In the lab, unstrained Be2 F5 Rb1 (phase not stated) shows a refractive index of 1.332 (mean index). According to r2SCAN, Be2 F5 Rb1 (C2, #5) (+2.25% [001]/[010] shear strain) has a lowest optical phonon at the zone centre (negative if imaginary) of 55.54 cm⁻¹, a mean electronic relative permittivity of 1.841 and a long-wavelength refractive index (mean over directions) of 1.357. According to LDA, Al2 Bi1 Ga2 P2 Sb1 (Pmm2, #25) has a lowest optical phonon at the zone centre (negative if imaginary) of 50.12 cm⁻¹. According to PBEsol, La3MgN (P4/mmm) has a lowest optical phonon at the zone centre (negative if imaginary) of 80.71 cm⁻¹, a resistivity from phonons at 300 K (in the basal plane) of 35.78 μΩ cm, a resistivity from phonons at 300 K (along c) of 48.95 μΩ cm, an electron-phonon coupling constant λ of 0.583 and an electrons' mean free path at 300 K of 3.581 nm. At the r2SCAN level, Ni2 Ta1 (Fd-3m, #227) shows a lowest optical phonon at the zone centre (negative if imaginary) of 94.80 cm⁻¹. According to PBEsol, Cd1 Hg1 Se3 Zn1 (Cc, #9) (+2% axial strain in the [010] direction) has a lowest optical phonon at the zone centre (negative if imaginary) of 27.52 cm⁻¹. According to PET-OMAD-S (machine-learned potential), Ge1 Ta1 V1 (P4/nmm, #129) has a lowest optical phonon at the zone centre (negative if imaginary) of 69.85 cm⁻¹. According to GFN1-xTB (tight binding), Al1 In4 P5 (I-4m2, #119) has a lowest optical phonon at the zone centre (negative if imaginary) of 47.43 cm⁻¹. According to PET-OMat-S+D3(BJ) (machine-learned potential), Mg1 O3 V1 (Cmcm, #63) (-3% axial strain in the [001] direction) has a lowest optical phonon at the zone centre (negative if imaginary) of 80.29 cm⁻¹. According to r2SCAN, corundum V2O3 (-3% biaxial strain parallel to (10-10)) (remark: doubtful) has a lowest optical phonon at the zone centre (negative if imaginary) of 228.6 cm⁻¹. At the HSE06 level, HgSe (P3221) shows a lowest optical phonon at the zone centre (negative if imaginary) of 28.83 cm⁻¹. According to HSE06, BaCaH2O2At2 (Cm) has a lowest optical phonon at the zone centre (negative if imaginary) of 28.24 cm⁻¹. According to r2SCAN, Al1 Mg4 Pd1 (I422, #97) has a lowest optical phonon at the zone centre (negative if imaginary) of 114.9 cm⁻¹. According to PBEsol, N3 Ta1 W2 (P31m, #157) has a lowest optical phonon at the zone centre (negative if imaginary) of -84.64 cm⁻¹. According to HSE06+D3, Ne (Pm-3n, #223) has a lowest optical phonon at the zone centre (negative if imaginary) of -44.14 cm⁻¹. According to r2SCAN, Cs1 Ir1 Te2 (R-3m, #166) has a lowest optical phonon at the zone centre (negative if imaginary) of 50.06 cm⁻¹, a mean electronic relative permittivity of 10.87 and a long-wavelength refractive index (mean over directions) of 3.296. At the PET-OMAD-S (machine-learned potential) level, Be3CdTe4 (P-43m) (on the lattice of Be3ZnTe4) shows a lowest optical phonon at the zone centre (negative if imaginary) of 55.96 cm⁻¹.